First-principles data

PBE run on Ni₄In₃Al₃ (P2/m, no. 10), [100] axis strained by +2.4%, remaining dimensions unchanged (remark: doubtful) finished: energy difference ΔE with respect to the unstrained lattice = 5.265 meV/atom
LDA run on PtNiSi₂ (Pmc2₁, no. 26), biaxially strained by +1% in the (010) plane finished: calculated Eg = 0.00 eV
PET-OMat-S (machine-learned potential) run on 14H-SiC (P3m1), -0.8% uniaxial strain along [1-100] finished: energy difference ΔE with respect to the unstrained lattice = 0.981 meV/atom, stress along the uniaxial loading direction (positive for tension) = -3.715 GPa
AM05 run on Sn4PbGe3 (P3m1) (remark: doubtful: it includes the strain energy of another functional's geometry) finished: enthalpy of formation = 0.12 eV atom⁻¹
LAK run on InGa₂N₂Bi (P3m1, no. 156) finished: electronic density of states near the Fermi level (within about 0.2 eV) = 0.180 states/eV per atom
PBE run on NaLiTa2O6 (R3), -1.5% uniaxial strain along [0001] finished: energy difference ΔE with respect to the unstrained lattice = 1.688 meV/atom, stress along the uniaxial loading direction (positive for tension) = -2.883 GPa
rev-vdW-DF2 run on GeSnO₂ (P4/nmm, no. 129), external pressure of 4 GPa finished: change in cell volume = -8.819 %
MEAM (force field) run on MnFeCo₆ (P4/mmm, no. 123), biaxially strained by +0.8% in the (110) plane finished: energy difference ΔE with respect to the unstrained lattice = 1.507 meV/atom, average in-plane normal stress (+ tensile, − compressive) = 2.663 GPa
GW (G0W0@PBEsol) run on scandium aluminate (R3c, no. 161), biaxially strained by +3% in the (0001) plane finished: calculated Eg = 6.69 eV
PBE run on GeSi3 (P3m1), -2% biaxial strain in the (10-10) plane finished: lowest q = 0 optical phonon frequency ν_opt (minus sign if imaginary) = 76.31 cm-1
PBE run on InAl₂BN₄ (Pm, no. 6) finished: volume = 10.6 Å³ per atom
PBE run on ScNi₆C₂Te₂ (Pm, no. 6), biaxially strained by +2.4% in the (100) plane finished: calculated Eg = 0.00 eV
PBEsol run on Ba₃Zr₂TiO₉ (P4/mmm, no. 123) (remark: doubtful) finished: direction-averaged hole mass mh (harmonic mean) = 1.304 m_e
rev-vdW-DF2 run on Mo₄SSeTe₆ (Pm, no. 6) finished: enthalpy of formation = -0.39 eV atom⁻¹
PBEsol run on ZrAsBr, two-dimensional (2D) nanosheet, +2.4% in-plane uniaxial strain perpendicular to the shortest lattice vector (remark: doubtful) finished: valence band maximum below the vacuum level = 5.19 eV
PET-OMAD-S+D3(BJ) (machine-learned potential) run on Fe2P-type barium chloride finished: enthalpy of formation = -2.74 eV atom⁻¹ [measured: BaCl2 (Pnma): formation enthalpy -205.6 kcal/mol, or -2.972 eV/atom (298 K)]